Computed values

| crystal | symmetry | case | functional | remark | energy of formation [eV] |
|---|---|---|---|---|---|
| selenium (Se) | #152 | neutral F_i defect, 27-atom cell, chemical potentials of the pure elements | PBE+D4 | doubtful: it includes the strain energy of another functional's geometry | -0.6 |
| alpha-titanium nitride bromide | - | neutral V_Br defect, 24-atom cell, chemical potentials of the pure elements | SevenNet-0+D3(BJ) (machine-learned potential) | - | 2.4 |